Simulation summary

| formula | system | theory | calculated band gap [eV] | observed |
|---|---|---|---|---|
| (001) B20 MnSi surface | 6.7 Å film | BLYP | 0.00 | bulk MnSi (P213): band gap = 0 eV (a metal, no gap) |